First-principles data

DFT (r2SCAN) run on cubic Au in Fm3̄m, H at a vacancy trap site, H adjacent to 3 Au finished: minimum H-Au distance = 1.84 Å, off-center displacement of H from the vacancy at the nearest ideal Au site = 1.70 Å
DFT (r2SCAN) run on cubic AuAl₂ in Fm3̄m, H in an interstitial position, energetically preferred site, H with 1 Au and 2 Al neighbors finished: minimum H-Au distance = 1.77 Å, minimum H-Al distance = 1.80 Å, distance from H to the nearest ideal Al lattice site = 1.62 Å